| compound | symmetry | functional | remark | minimum vertical separation between the two lowest conduction bands near the CBM (HSE06) [eV] |
|---|---|---|---|---|
| Ga3O3(PO4) | R3m, rhombohedral | HSE | or more | 3 |